DFT results

[rMS-RPBEl] trigonal CdZn7S7Se in P3m1, #156: electron effective mass = 0.19 m0
[v2-sregTM] trigonal MgSnSeO6 in P312, #149: electron effective mass = 0.34 m0
[r²SCAN] tetragonal SrCa3S4 in P4/mmm, #123 (remark: doubtful): electron effective mass = 0.42 m0
[HISS] monoclinic Sr4Au2AsP in P2/m, #10 (remark: doubtful): electron effective mass = 0.27 m0
[rVV10] orthorhombic LuGaTe3 in Cmc21, #36 (remark: doubtful: the gap is so narrow that the bands may be inverted): electron effective mass = 0.35 m0
[PBEsol] RbOsF6 in R-3m: electron effective mass = 5.26 m0
[TASK] hexagonal CsZnSb in P-6m2, #187: electron effective mass = 0.08 m0
[PBEsol+D3(BJ)] Ba7SrO8 in P-6m2: electron effective mass = 0.51 m0
[mBEEF] CsKNa2Te2 in P4mm: electron effective mass = 0.28 m0
[r2SCAN+SOC] hexagonal NaScCdH6 in P-6, #174: electron effective mass = 0.53 m0
[r²SCAN] tetragonal ZnInGaTe4 in I-4, #82 (remark: doubtful): electron effective mass = 0.13 m0
[r²SCAN] monoclinic TlIn4Br3I2 in C2/m, #12: electron effective mass = 0.29 m0
[HSEsol+SOC] tetragonal LiYTe2 in I41/amd, #141: electron effective mass = 0.30 m0
[HLE16] monoclinic Cs3BS2O in Pm, #6: electron effective mass = 1.22 m0
[MS2] cubic LiZrRhSn in F-43m, #216: electron effective mass = 2.59 m0
[r²SCAN] BaPb3Sb2O in I4mm (remark: doubtful): electron effective mass = 0.24 m0
[r²SCAN] triclinic Mg4Sn3GeP8 in P1, #1 (remark: doubtful): electron effective mass = 0.88 m0
[r²SCAN] orthorhombic Al3AsSb2 in Pmm2, #25: electron effective mass = 0.20 m0
[r²SCAN] rhombohedral CsClF6 in R-3m, #166 (remark: doubtful): electron effective mass = 2.42 m0
[TM] tetragonal AgCuHgSiS4 in I-4, #82: electron effective mass = 0.14 m0
[PBEsol+D3(BJ)] monoclinic Mg2Hg2S2SeTe in Cm, #8: electron effective mass = 0.10 m0
[r2SCAN+rVV10] orthorhombic PbHg4S5 in Imm2, #44: electron effective mass = 0.60 m0
[r²SCAN] LiHTe in Ama2 (remark: doubtful: two programs disagree under PBEsol): electron effective mass = 0.57 m0
[WC] rhombohedral YTlSTe in R3m, #160: electron effective mass = 1.04 m0